1. HfGeO4 in I41/amd: GGA-PBEsol E_form -2.72 eV per atom